Computed values

[r2SCAN+rVV10] MgTe9 (C2, No. 5): shear modulus = 14 GPa, Young's modulus = 36 GPa
[HSE06] YBiTeO6 (P2_12_12_1, No. 19): calculated least direct gap = 4.26 eV
[r2SCAN+rVV10] AlH2SICl2 (P21): shear modulus = 5 GPa, Young's modulus = 13 GPa
[phonons at Γ and the response to a field (r2SCAN+rVV10)] Pb3Ge10Te10S3 (R3, No. 146), temperature: 300, bands: hse06, carriers: holes, doping: 19: static permittivity, as AMSET was given it = 59.0, polar phonon's effective energy = 19 meV
[r2SCAN+rVV10] Mg3VS4 (Pm-3m), temperature: 300: share of the heat-carrying phonons' scattering that is by four-phonon collisions at 300 K by the Boltzmann equation in r2SCAN = 13.3 %, free path beyond which half of the heat is carried at 300 K by the Boltzmann equation in r2SCAN = 56.1 nm
[r2SCAN] NaTlO2 (R-3m): density = 8.02 g/cm³, energy above competing phases = -151 meV/atom, cohesive energy = 3.42 eV/atom
[r2SCAN] Cr2BeSi3(10-10) surface (P3_112, No. 151): surface energy = 2.01 J/m2
[r2SCAN+rVV10] Rb6PdGe4Cl24 (C2/m, No. 12): volume = 28.6 Å³/atom
[MS2] MgMn4Be10As10 (C2/m, No. 12): net moment = 0.00 μB/atom
[an independent-particle absorption spectrum (r2SCAN+U, shifted to HSE06's gap)] CuTiO3 (P-1), gap: HSE06, wavelength: 193, thickness: 500: calculated height of the onset of absorption above the band gap = 0.20 eV, refractive index at 193 nm = 2.18, birefringence at 193 nm = 0.463
[r2SCAN+U] NiNbSbO6 (P42nm): bulk modulus = 195 GPa
[r2SCAN+rVV10] Cu3ZnTe4 (I-42m, No. 121), face: (1 1 0): surface energy of the lowest termination of (110) = 0.46 J/m², work function of the lowest termination of (110) = 5.06 eV
[HSE06] LuNbO4 (I4_1/amd, No. 141): net moment = 0.00 μB/atom
[r2SCAN] Ge4SiO4TeSe5 (C2): net moment = 0.00 μB/atom
[PBEsol] NbMoCN (Pmm2, No. 25): volume = 10.4 Å³/atom
[r2SCAN] Co3P(011) surface (Pnma, No. 62): surface energy = 1.75 J/m2